Simulation summary

SiP2O6F2 [P-3] (+1.5% biaxial strain in the (0001) plane, other dimensions held) was studied in LDA, where its calculated smallest direct gap equals 6.713 eV.

Within PBEsol, Hf₂Ir₃Ni₃ [Pmmm] is found to have a formation energy of -0.66 eV per atom.

Ir₆MoNb [P6̄m2] (uniaxial strain ε = +0.8% along [11̄00]) was studied in r2SCAN, where its calculated band gap equals 0.00 eV.

Within r2SCAN, Mn₄Ti₅W [P4/mmm] (at 12 GPa) is found to have a change in volume of -5.436 %.

Within LDA, Al₅Ni₄Ti [P4/mmm] (remark: doubtful: it includes the strain energy of another functional's geometry) is found to have a formation energy of -0.65 eV per atom.

TaTe₄W [Cmm2] (fixed WTiTe₄ cell) was studied in vdW-DF, where its density of states within about 0.2 eV of the Fermi level equals 0.551 states/eV per atom.

Within HSE06, Y2Sc2InN5 [C2] (remark: doubtful: it includes the strain energy of another functional's geometry) is found to have an energy relative to the Imm2 order of -4.772 meV/atom.

Within PET-MAD-S 1.6 (machine-learned potential), As₂In₄NP [P3m1] is found to have an elastic constant C44 of 24.39 GPa, a Poisson's ratio (Hill average) of 0.318, a Vickers hardness (empirical estimate) of 4.300 GPa, a longitudinal speed of sound in a polycrystal of 4.365 km/s, a transverse speed of sound in a polycrystal of 2.255 km/s and an elastic Debye temperature of 259.7 K.

Ni3Pd2CuSn2 [Pm] was studied in r2SCAN, where its volume equals 14.0 Å³ per atom.

AsCdInS [R3m] was studied in LDA, where its volume equals 25.7 Å³ per atom.

GaHf₂N [R3̄m] was studied in RPA@PBEsol (remark: doubtful: it includes the strain energy of another functional's geometry), where its formation energy equals -1.06 eV per atom.

AlPdU [P6̄2m] was studied in SevenNet-0 (machine-learned potential), where its shear modulus (Hill average) equals 21.13 GPa, its Young's modulus (Hill average) equals 59.22 GPa, its elastic constant C11 equals 111.6 GPa, its elastic constant C12 equals 85.94 GPa, its elastic constant C13 equals 92.84 GPa and its elastic constant C33 equals 150.5 GPa.